DFT-r2SCAN gives B2 YCu a mean energy of a set of vacancies of 1.44 eV.